Computed values

Be on Si's site next to Ti on Si's site in 4H-SiC in P63mc (on the hexagonal site of Si and the quasi-cubic site of Si, net spin 2 μB at charge 0 and 1 μB at charge -1) was studied in hybrid DFT (HSE06) (remark: the spin is unsure; such energies were too low in their lab check), where its vertical emission energy if radiative (electron capture at charge 0) equals 2.21 eV, its vertical photoionization energy (electron release from charge -1) equals 3.06 eV, its vertical emission energy if radiative (hole capture at charge -1) equals 0.08 eV and its vertical photoionization energy (hole release from charge 0) equals 0.93 eV.
Within HISS, a Cl-for-O substitution in monoclinic zirconia (3-fold Zr-coordinated O site, mean distance 2.09 Å, total magnetic moment 0 μB for q = +1 and 1 μB for q = 0) (remark: the host also self-traps holes; such values missed their lab check) is found to have a vertical emission energy if radiative (hole capture at charge 0) of 4.61 eV.
Within DD-r²SCAN, Ti on Hf's site in HfSiO4 in I41/amd (net spin 1 μB at charge -1 and 2 μB at charge -2) (remark: such values missed their lab check) is found to have a vertical emission energy if radiative (electron capture at charge -1) of 0.40 eV, a vertical photoionization energy (electron release from charge -2) of 2.86 eV, a vertical emission energy if radiative (hole capture at charge -2) of 5.72 eV and a vertical photoionization energy (hole release from charge -1) of 8.18 eV.